DFT results

ordered CdS0.2Se0.6Te0.2 [I4mm, No. 107] by r2SCAN → E_form -0.59 eV atom⁻¹
LaPdMnGe2 [I-4m2, No. 119] by GAM → net magnetic moment μ 0.84 μ_B/atom
Mn2InB2 [Cmmm] by BEEF-vdW → cell volume per atom 10.6 Å³/atom
MoCu4Al3 [P4/mmm, No. 123] by PBEsol → N(E) within ~0.2 eV of EF 0.548 states/eV per atom, shear modulus (VRH average) 51.73 GPa, Young's modulus E in the Hill approximation 139.7 GPa, elastic modulus C11 243.2 GPa, elastic modulus C12 82.09 GPa, elastic modulus C13 145.5 GPa
Cd2YPO6 [R-3, No. 148] by vdW-DF-cx → cell volume per atom 11.3 Å³/atom
ordered Hg0.2Zn0.8S0.8Se0.2 [R3m, No. 160] by TASK → orientationally averaged effective hole mass (harmonic average) 0.498 m0
Ta2O5 [Cmmm, No. 65], (100) plane strained biaxially by +3.6% by r2SCAN → energy difference ΔE with respect to the unstrained lattice 52.28 meV/atom, average in-plane stress (σxx + σyy)/2 (tensile > 0) 15.79 GPa
Al3BN2P2 [P-4m2, No. 115] by PBEsol → wavenumber of the lowest-lying optical phonon at the Brillouin zone centre (negative if imaginary) 159.3 1/cm
Lu2OSeF2 [R-3m, No. 166] by LDA (VWN) → computed direct band gap 2.652 eV
ordered NaMg0.5Zn0.5As [P-4m2, No. 115] by HSE06 → computed direct band gap 1.352 eV
Sn2Ge2PAs3 [C2] by PET-OMAD-S (machine-learned potential) → wavenumber of the lowest-lying optical phonon at the Brillouin zone centre (negative if imaginary) 49.62 1/cm
RhPdO2 [R-3m], -1% uniaxial strain along [11-20] by r2SCAN → wavenumber of the lowest-lying optical phonon at the Brillouin zone centre (negative if imaginary) 142.8 1/cm
Ga3GeCN3 [Pm, No. 6] by r2SCAN → a 5.216 Å, lattice constant b 3.195 Å, cell length c 5.531 Å, theoretical density 6.051 g/cm3, mean nearest-neighbour (NN) spacing 1.932 Å, lattice parameter β (conventional cell) 90.13 degrees
A-type La2O3, uniaxial [1-100] strain of +1.5% by r2SCAN → a 3.971 Å, cell length c 6.107 Å, theoretical density 6.568 g/cm3, mean nearest-neighbour (NN) spacing 2.437 Å, minimum first-shell coordination distance d_min of O 2.371 Å, longest center-to-vertex distance in the O coordination polyhedron 2.792 Å; vs experiment: unstrained La2O3 (hexagonal, P-3m1): a = 3.945, c = 6.151 Å, density 6.51 g/cm³ (X-ray)
ZnSiSb2 [Pna21, No. 33] by HSE06 → computed energy band gap 0.96 eV
MnIr [Pmma, No. 51] by HSE06 (remark: not the ground state; doubtful) → wavenumber of the lowest-lying optical phonon at the Brillouin zone centre (negative if imaginary) 114.6 1/cm
Si4C3Ge [Pmm2, No. 25], (001) plane strained biaxially by +2% by rev-vdW-DF2 → computed energy band gap 0.00 eV
Cs2SrPbCl6 [Fm-3m] by PBEsol → CBM effective mass 0.56 m0
ZrCo4Sn [F-43m] by PBEsol → E_form -0.25 eV atom⁻¹
HfSH2 [R3m], on the lattice of HfSeH2 by PBEsol → computed energy band gap 0.28 eV
Ti5Ni3 [P4/mmm, No. 123] by PBEsol → N(E) within ~0.2 eV of EF 1.090 states/eV per atom, shear modulus (VRH average) 48.29 GPa, Young's modulus E in the Hill approximation 131.2 GPa, elastic modulus C11 219.0 GPa, elastic modulus C12 104.7 GPa, elastic modulus C13 142.9 GPa
ZnI2 [P-3m1], on the lattice of ZnAt2 by HSE06+BSE → EB of the lowest-lying direct exciton 0.593 eV, n(589 nm) with excitonic effects 2.510
Mg2SnSiN4 [I-42m] by r2SCAN+D3(BJ) → E_form -0.92 eV atom⁻¹
K2NiCl4 [P4/mmm, No. 123], using the K2PtCl4 cell parameters by r2SCAN → computed direct band gap 0.948 eV